Calculated properties

When WTi3C4 [R-3m] (+1% biaxial strain in the (0001) plane) is calculated with GFN1-xTB (tight binding), the energy relative to the unstrained cell is 2.947 meV/atom and the mean in-plane stress, positive in tension is 4.827 GPa.